DFT results

## TiNb3In [C2/m]
r²SCAN results
electrons per atom (filled shells, In 5p): 2.3
band centre from the Fermi level (filled shells, In 5p): -2.91 eV

## ScBiSe3 [R3m]
r²SCAN+rVV10 results
electrons per atom (filled shells, Sc 3d): 1.6
electrons per atom (filled shells, Bi 6s): 2.0
band centre from the valence band top (filled shells, Bi 6s): -10.71 eV
electrons per atom (filled shells, Bi 6p): 2.3
electrons per atom (filled shells, Se 4p): 4.6
band centre from the valence band top (filled shells, Se 4p): -2.53 eV

## HfPSe [P4/nmm]
r²SCAN+rVV10 results
electrons per atom (filled shells, Hf 5d): 3.0
electrons per atom (filled shells, P 3p): 3.4
electrons per atom (filled shells, Se 4p): 4.5
band centre from the Fermi level (filled shells, Se 4p): -4.18 eV

## CsPuO4 [P21/c]
r²SCAN+U results
electrons per atom (filled shells, Cs 5p): 5.9
band centre from the valence band top (filled shells, Cs 5p): -6.24 eV
electrons per atom (filled shells, Pu 6d): 1.6
band centre from the valence band top (filled shells, Pu 6d): -3.16 eV
electrons per atom (filled shells, Pu 5f): 4.8
band centre from the valence band top (filled shells, Pu 5f): -1.66 eV

## NiZnP2O7 [P-1]
r²SCAN+U results
electrons per atom (filled shells, Zn 3d): 10
band centre from the valence band top (filled shells, Zn 3d): -3.93 eV
electrons per atom (filled shells, Ni 3d): 8.2
band centre from the valence band top (filled shells, Ni 3d): -2.49 eV
electrons per atom (filled shells, P 3p): 1.1
band centre from the valence band top (filled shells, P 3p): -5.78 eV

## Al2Ag3Mg [P63/mmc]
r²SCAN results
electrons per atom (filled shells, Ag 4d): 9.8
band centre from the Fermi level (filled shells, Ag 4d): -5.91 eV
electrons per atom (filled shells, Al 3p): 2.7
band centre from the Fermi level (filled shells, Al 3p): -3.61 eV

## CuSrAs [P63/mmc]
r²SCAN results
electrons per atom (filled shells, Cu 3d): 9.8
band centre from the valence band top (filled shells, Cu 3d): -3.41 eV
electrons per atom (filled shells, As 4s): 1.7
band centre from the valence band top (filled shells, As 4s): -11.42 eV
electrons per atom (filled shells, As 4p): 4.7
band centre from the valence band top (filled shells, As 4p): -3.25 eV

## Bi2Ba4O9 [P-1]
r²SCAN results
electrons per atom (filled shells, Ba 5p): 5.9
band centre from the valence band top (filled shells, Ba 5p): -10.49 eV
electrons per atom (filled shells, Bi 6s): 1.0
band centre from the valence band top (filled shells, Bi 6s): -8.19 eV
electrons per atom (filled shells, Bi 6p): 1.1
band centre from the valence band top (filled shells, Bi 6p): -3.37 eV